orthorhombic RbTiOSe (Pmm2, orthorhombic) / LDA / ΔHf: -1.75 eV per atom
ScIn2GaO6 (R3), -1% uniaxial strain along [1-100] / PBEsol / cell volume per atom: 11.6 Å³ per atom
monoclinic HfZr3Ti2N6 (Cm, monoclinic), -0.5% biaxial strain in the (001) plane / PBEsol / cell volume per atom: 10.9 Å³ per atom
scheelite-type barium tungstate (I41/a, tetragonal) / PBEsol / energy relative to the Cmcm phase: -59.17 meV/atom
Ga4P2AsSb (R3m) / PBE / ΔHf: -0.28 eV per atom
monoclinic La4O3Se3 (P2/m, monoclinic) / PBEsol / mass density: 6.207 g/cm^3 / average nearest-neighbor distance ⟨dNN⟩: 2.570 Å / lattice parameter a: 6.832 Å / lattice parameter b: 3.888 Å / lattice constant c: 8.584 Å / conventional unit-cell parameter β: 99.56 °
TiV2NbO8 (C2/m), +0.8% biaxial strain in the (010) plane / MACE-MPA-0 (machine-learned potential) / strain energy per atom: 1.074 meV/atom / mean biaxial stress (tension positive): 1.928 GPa
rhombohedral ordered Sr0.5Ca0.5F2 (R-3m, rhombohedral), +3% biaxial strain in the (0001) plane, other dimensions held / PBEsol / lowest zone-center optical phonon frequency (negative if imaginary): 106.6 1/cm
α-germanium selenide (Pnma, orthorhombic), -1.5% uniaxial strain along [001] / rev-vdW-DF2 / harmonic mean of the directional hole effective masses: 0.318 m_e / strain energy per atom: 0.357 meV/atom / uniaxial stress (+ tensile, − compressive): -0.267 GPa
PbBr2, sheet / PET-OMat-S (machine-learned potential) (remark: without LO-TO splitting) / highest optical phonon frequency at Γ: 133 1/cm
monoclinic NaCoZr2Cl11 (C2/m, monoclinic) / SCAN / largest on-site spin moment: 2.593 Bohr magnetons
tetragonal ordered In0.75Ga0.25P (P-4m2, tetragonal), +1.6% biaxial strain in the (001) plane / PBE (remark: without LO-TO splitting) / highest optical phonon frequency at Γ: 323 1/cm